## anatase TiO₂, Mg substituting for Ti, charge 0, atom: O with 1 O at 1.51 Å and 2 Ti at 1.96 to 2.03 Å, 2.5 Å from the defect
r2SCAN ΔSCF results
remark: such values missed their lab check; metastable, as the same atoms form a lower defect
O 1s core-level shift relative to the perfect crystal: 2.49 eV
initial-state contribution to the O 1s core-level shift relative to the perfect crystal: 2.16 eV
core-hole screening component of the oxygen 1s XPS chemical shift vs. the defect-free crystal: 0.33 eV

## InGaZnO₄ in the amorphous phase, O atom (neighbours Ga at 1.98 Å (which has 4 O), In at 2.13 Å (5 O), Zn at 2.16 Å (5 O), In at 2.20 Å (5 O); 2.27 Å from the defect) at an O vacancy (charge +2; the missing O was bonded to 1 In, 2 Ga and 1 Zn; nearest metals Ga at 2.3 Å, In at 2.4 Å, Ga at 2.5 Å, Ga at 2.8 Å and Zn at 2.9 Å)
LAK ΔSCF on r2SCAN geometries results
remark: not checked against measurements; a learned potential made the glass; without the cell's charged background, about 0.2 eV higher per unit of positive charge
O 1s core-level binding energy shift relative to the O average in the defect-free film: 0.37 eV

## Ir(111)-(2×2) with 0.25 ML of O in fcc sites, O atom (bonded to H and C, and to Ir of the surface; donating an H bond to O) of intact adsorbed acetylacetone (enol), coverage 0.98 per nm²
RPBE ΔSCF on r2SCAN+rVV10 geometries results
remark: not checked against measurements; a bond of the surface opens
core-level O 1s binding-energy shift (relative to O bonded to H and C in gaseous Hacac, after adding the adsorbate-free surface's work function): -1.59 eV

## non-crystalline In-Zn oxide of metal composition In:Zn = 1:1, O atom (neighbours In at 2.06 Å (which has 5 O), In at 2.14 Å (5 O), In at 2.19 Å (6 O); 3.16 Å from the defect) at an O vacancy (charge 0; the missing O was bonded to 3 In and 1 Zn; nearest metals In at 2.0 Å, In at 2.4 Å, Zn at 2.6 Å, In at 2.8 Å and Zn at 3.4 Å)
LAK ΔSCF on r2SCAN geometries results
remark: not checked against measurements; a learned potential made the glass
O 1s core-level binding energy shift relative to the O average in the defect-free film: -0.46 eV

## nitrided SiO2 on Si(001), O atom (bonded to 2 Si at 1.60 to 1.68 Å with an angle of 153°; 2.5 Å from the defect's centre; 0.3 Å into the amorphous SiO2 from the interface) at a regular Si-Si bond with added H (charge -1; 1.2 Å into the Si from the interface) in a stack
HSE06 ΔSCF results
remark: atoms' shifts narrowly missed their lab check; one small model of the interface; atoms move off their sites
O 1s core-electron binding energy shift (ΔCEBE), zeroed at the interior average of the amorphous SiO₂ film without the defect: -1.53 eV

## Mo(110)/a-Al₂O₃/Mo(110) (+6.2 O/nm²), O atom (bonded to 4 Al at 1.79 to 2.13 Å; 3.4 Å into the amorphous Al2O3 from the electrode's outer plane) in a stack
PBEsol ΔSCF on r2SCAN geometries results
remark: atoms' shifts narrowly missed their lab check; one small model of the interface; the stack has a lower, rebuilt form; the shift's zero is unsure by a few tenths of an eV
O 1s BE shift (reference: mean peak position in amorphous Al₂O₃, 3–5.5 Å from the metal): 0.30 eV
initial-state term of ΔE_B(O 1s) relative to the mean E_B at 3–5.5 Å from the metal in the a-Al₂O₃: 0.47 eV
electronic relaxation contribution to the O 1s BE shift vs. the average over oxygen atoms 3 to 5.5 Å from the metal in amorphous Al₂O₃: -0.17 eV

## a-In–Ga–Zn–O with cation ratio In:Ga:Zn = 1:3:2, O atom (neighbours Ga at 1.85 Å (which has 4 O), Ga at 1.87 Å (4 O), Zn at 2.14 Å (3 O), Zn at 2.31 Å (4 O); 2.53 Å from the defect) at an O vacancy (charge 0; the missing O was bonded to 1 Ga and 3 Zn; nearest metals Zn at 1.4 Å, Ga at 1.6 Å, Zn at 2.0 Å, Zn at 2.0 Å and Ga at 3.1 Å)
r2SCAN ΔSCF results
remark: not checked against measurements; a learned potential made the glass
O 1s core-level binding energy shift relative to the O average in the defect-free film: 0.50 eV

## (101) face of alpha-cristobalite SiO₂ carrying 4.9 hydroxyls per square nanometre as single silanols, O atom (in C6H20Hf2N3O3; bonded to 2 Hf) of the adsorbed product of the step Hf-O-H* + Hf(NMe2)4 → Hf-O-Hf(NMe2)3* + HNMe2 (earlier: HfCl4 binds at O-H and loses Cl as HCl, then H2O replaces the grafted group's Cl with OH, releasing HCl (three times)), coverage 0.61 per nm²
r2SCAN ΔSCF on r2SCAN+rVV10 geometries results
remark: not checked against measurements; the product may have lower forms
O 1s chemical shift referenced to the oxygen atom bonded to 2 H in the free H₂O molecule: -4.38 eV
ΔBE_initial(O 1s) vs. O bonded to 2 H in H₂O(g): -0.69 eV
final-state effect on the O 1s core-electron binding energy shift from O bonded to 2 H in gaseous H₂O: -3.69 eV

## bixbyite In2O3 [Ia-3], interstitial O next to interstitial O, charge -2, atom: O with 4 In at 2.13 to 2.16 Å and 6 O at 2.55 to 2.64 Å, part of the defect
HSE06 ΔSCF on r2SCAN geometries results
remark: such values missed their lab check
O 1s core-level shift relative to the perfect crystal: -1.99 eV

## hydroxylated monoclinic HfO2(-111), with 2.3 terminal OH and 2.3 bridging OH per nm², O atom (bonded to C) of intact adsorbed tricarbonyl(2,3-dimethylbutadiene)ruthenium, coverage 0.76 per nm²
PBEsol ΔSCF on r2SCAN+rVV10 geometries results
remark: not checked against measurements
core-level O 1s binding-energy shift (relative to O bonded to C in gaseous Ru(dmbd)(CO)3): 0.08 eV

## Si(111):H with a single H on every topmost Si atom, O atom (bonded to 2 Si of the surface) of reacted N2O (split into N2 (with no bond to the surface) and O (on Si)), coverage 0.87 per nm²
PBEsol ΔSCF on r2SCAN+rVV10 geometries results
remark: not checked against measurements; other products may be lower
O 1s core-level shift (CLS) from the line of O bound to N in gas-phase N₂O: -5.96 eV

## amorphous SiO2 on amorphous InGaZnO4 (model 2), O atom (bonded to 2 Si at 1.61 to 1.62 Å with an angle of 122°; 5.9 Å into the amorphous SiO2 from the interface) in a stack
PBEsol ΔSCF on HSE06 geometries results
remark: atoms' shifts narrowly missed their lab check; one small model of the interface; includes this model's interface dipole
ΔBE(O 1s) vs. the amorphous InGaZnO₄ interior mean: 1.58 eV
O 1s binding energy shift without final-state screening, measured from the average line inside the amorphous InGaZnO₄: -0.31 eV
final-state screening component of the O 1s XPS shift from the mean line in the bulk-like region of the amorphous InGaZnO₄: 1.89 eV

## nitrided SiO2 on the polar faces of 4H-SiC, O atom (bonded to 2 Si at 1.62 to 1.63 Å with an angle of 150°; 4.6 Å into the amorphous SiO2 from the interface at the Si face (0001) of 4H-SiC) in a stack
PBEsol ΔSCF on HSE06 geometries results
remark: atoms' shifts narrowly missed their lab check; one small model of the interface
ΔBE(O 1s) vs. the amorphous SiO₂ interior mean: 0.16 eV
O 1s binding energy shift without final-state screening, measured from the average line inside the amorphous SiO₂: 0.23 eV
final-state screening component of the O 1s XPS shift from the mean line in the bulk-like region of the amorphous SiO₂: -0.07 eV

## alpha-Al2O3 [R-3c], Os on Al's site, charge -1, atom: O with 3 Al at 1.79 to 1.93 Å and 1 Os at 2.09 Å, 2.1 Å from the defect
HSE06 ΔSCF on r2SCAN geometries results
remark: such values missed their lab check
O 1s core-level shift relative to the perfect crystal: -0.83 eV

## HfO2/nitrided SiO2 on Si(001), O atom (bonded to 2 Si at 1.69 to 1.75 Å and 1 Hf at 2.31 Å; 0.2 Å into the amorphous SiO2 from the SiO2/HfO2 interface nearest the channel's lower face) in a stack
PBEsol ΔSCF on HSE06 geometries results
remark: atoms' shifts narrowly missed their lab check; one small model of the interface; a final state kept from drawing electrons into an empty level
O 1s binding energy shift with respect to the average peak position within the amorphous SiO₂ on the upper surface of the channel: 0.55 eV
initial-state part of ΔE_B(O 1s) w.r.t. the mean E_B of interior sites in the amorphous SiO₂ atop the channel: 0.94 eV
final-state shift ΔE_final(O 1s) from the mean line inside the a-SiO₂ on the upper channel surface: -0.39 eV

## C-type Y₂O₃, Al substituting for Y, charge 0, on the Y site with 6 O at 2.25 to 2.33 Å, atom: O with 1 Al at 1.85 Å and 3 Y at 2.36 to 2.40 Å, 1.8 Å from the defect
HSE06 ΔSCF on r2SCAN geometries results
remark: such values missed their lab check
O 1s core-level shift relative to the perfect crystal: 0.35 eV

## non-crystalline In-Zn oxide of metal composition In:Zn = 1:3, O atom (neighbours Zn at 1.89 Å (which has 4 O), Zn at 1.93 Å (4 O), Zn at 1.95 Å (4 O), Zn at 1.96 Å (4 O)), defect-free, quenched sample 4
LAK ΔSCF on r2SCAN geometries results
remark: not checked against measurements; a learned potential made the glass
O 1s core-level binding energy shift relative to the O average in the defect-free film: -0.06 eV

## amorphous In-Ga-Zn oxide (In:Ga:Zn = 1:2:1), O atom (neighbours Ga at 1.83 Å (which has 4 O), Ga at 1.85 Å (4 O), In at 2.32 Å (6 O)), defect-free, quenched sample 4
HSE06 ΔSCF on r2SCAN geometries results
remark: not checked against measurements; a learned potential made the glass
O 1s core-level binding energy shift relative to the O average in the defect-free film: 0.24 eV

## amorphous HfO2 between Pt(111) electrodes, O atom (bonded to 3 Hf at 2.08 to 2.53 Å and 1 Pt at 2.12 Å; 2.2 Å into the amorphous HfO2 from the electrode's outer plane) in a stack
LAK ΔSCF on r2SCAN geometries results
remark: atoms' shifts narrowly missed their lab check; one small model of the interface; the stack has a lower, rebuilt form; the shift's zero is unsure by a few tenths of an eV
O 1s BE shift (reference: mean peak position in amorphous HfO₂, 3–5.5 Å from the metal): -0.30 eV

## a-In–Ga–Zn–O with cation ratio In:Ga:Zn = 2:3:1, O atom (of those within 4 Å) whose 1s level changes most at an O vacancy holding one H (charge -1; with two electrons trapped on metals)
r2SCAN ΔSCF results
remark: not checked against measurements; a learned potential made the glass; without the cell's charged background, about 0.2 eV higher per unit of positive charge; most sites may ionize in a larger cell; some sites include a lasting rearrangement of the glass; most sites are probably less stable than at charge +1
average O 1s chemical shift from the mean oxygen binding energy in the defect-free film (6 sites): -0.24 eV
O 1s core-level binding energy shift relative to the O average in the defect-free film (minimum over 6 sites): -0.68 eV
highest O 1s core-level shift among 6 sites, relative to the mean O 1s binding energy of the defect-free film: 0.50 eV

## monoclinic HfO₂(001) slab confined between the (001) faces of two TaN electrodes, O atom (bonded to 2 Hf at 1.91 to 1.94 Å with an angle of 134°; 3.2 Å into the monoclinic HfO2(001) from the electrode's outer plane) in a stack
LAK ΔSCF on r2SCAN geometries results
remark: atoms' shifts narrowly missed their lab check; one small model of the interface; the stack has a lower, rebuilt form; the shift's zero is unsure by a few tenths of an eV
core-level shift (CLS) of O 1s from its mean binding energy in (001)-oriented monoclinic HfO₂ between 3 and 5.5 Å from the metal: -0.72 eV

## amorphous Y₂O₃/amorphous SiO₂ heterostructure, O atom (bonded to 1 Si at 1.62 Å and 2 Y at 2.24 to 2.64 Å; 1.0 Å into the amorphous Y2O3 from the interface) in a stack
PBEsol ΔSCF on HSE06 geometries results
remark: atoms' shifts narrowly missed their lab check; one small model of the interface
ΔBE(O 1s) vs. the amorphous Y₂O₃ interior mean: 0.92 eV
O 1s binding energy shift without final-state screening, measured from the average line inside the amorphous Y₂O₃: 0.25 eV
final-state screening component of the O 1s XPS shift from the mean line in the bulk-like region of the amorphous Y₂O₃: 0.67 eV

## a-In–Ga–Zn–O with cation ratio In:Ga:Zn = 2:1:3, O atom (neighbours Zn at 1.92 Å (which has 4 O), Ga at 1.97 Å (5 O), In at 2.06 Å (5 O); 2.42 Å from the defect) at an O vacancy holding one H (charge -1; as H on metal; the missing O was bonded to 2 In and 2 Zn; nearest metals Zn at 1.9 Å, In at 1.9 Å, Zn at 2.3 Å, In at 2.6 Å and Zn at 3.7 Å)
LAK ΔSCF on r2SCAN geometries results
remark: not checked against measurements; a learned potential made the glass; it may ionize in a larger cell; metals trap two of the electrons, and in HSE06 such forms are almost never as stable as charge +1; without the cell's charged background, about 0.2 eV higher per unit of positive charge
O 1s core-level binding energy shift relative to the O average in the defect-free film: -0.83 eV

## 4H-SiC [P63mc], C on Si's site next to O on C's site, 4H polytype, charge 0, on the Si site with 4 C at 1.88 to 1.89 Å and the C site with 4 Si at 1.88 to 1.90 Å, atom: O with 3 Si at 1.83 to 1.84 Å, part of the defect
HSE06 ΔSCF on r2SCAN geometries results
remark: such values missed their lab check
O 1s XPS chemical shift vs. O on the C site (q = +2): -1.17 eV